Computed values

| compound | case | theory | result |
|---|---|---|---|
| fourth intermediate in the aqueous cleavage of the Ge-N bond of GeF3-NHGe(OH)3 (a cluster model of the oxidised surface of a nitride of Ge) by HCl | 3 further explicit waters, etchant at 1 mol/L, its parts already together, associative path; at this point: adduct | B3LYP-D4/C-PCM | internuclear distance of the scissile Ge–N bond to the leaving group 2.093 Å |
| fourth transition state in the aqueous cleavage of the Ge-N bond of GeF3-NH2 (a cluster model of the oxidised surface of a nitride of Ge) by acid hydrolysis with H3O⁺ | 3 further explicit waters, etchant at 1 mol/L, associative path; at this point: Ge-N breaks and 2 H transfers | B3LYP-D4/C-PCM | internuclear distance of the scissile Ge–N bond to the leaving group 2.884 Å; imaginary frequency magnitude 201 cm⁻¹ |
| the fourth transition state in the aqueous cleavage of the Ge-N bond of GeF3-NHGe(OH)3 (a cluster model of the oxidised surface of a nitride of Ge) by F⁻ | 3 further explicit waters, etchant at 1 mol/L, associative path; at this point: Ge-N breaks | B3LYP-D4/C-PCM | internuclear distance of the scissile Ge–N bond to the leaving group 3.474 Å; imaginary frequency magnitude 45 cm⁻¹ |
| second transition state (TS2) of Ge–N bond cleavage by HCl in water, GeF3–NH2 cluster model of the oxidised germanium nitride surface | 3 further explicit waters, etchant at 1 mol/L, its parts already together, associative path; at this point: H transfer | B3LYP-D4/C-PCM | internuclear distance of the scissile Ge–N bond to the leaving group 1.870 Å; imaginary frequency magnitude 567 cm⁻¹ |